| Compound | Space group | Case | Method | Remark | Result |
|---|---|---|---|---|---|
| GeSiCSn (11-20) surface | R3m | 5.6 Å film | GGA-PBE | doubtful: it includes the strain energy of another functional's geometry | surface energy 1.1 J/m2 |
| Ni2CuSn (010) surface | Ama2 | 9.2 Å film | r2SCAN+rVV10 | - | work function 4.7 eV |
| PtSeTe | P3m1 | neutral Te-on-Se antisite, 27-atom cell | r2SCAN+D3(BJ) | - | density of states within about 0.4 eV of the Fermi level 0.297 states/eV per atom |
| BiSb3Se2Te4 | Pm | sheet, 1 layer | PBEsol+D3 | - | electron effective mass 0.10 m_e |